Simulation summary

Compound, Symmetry, Theory, Elastic modulus c11 [GPa], Elastic modulus c12 [GPa], Elastic modulus c13 [GPa], Elastic modulus c22 [GPa], Elastic modulus c23 [GPa], Elastic modulus c33 [GPa]
C₆H₁₆Cl₂N₂O₃, P2₁, r2SCAN+rVV10 and r2SCAN, 43.0, 24.2, 17.8, 34.2, 14.0, 33.0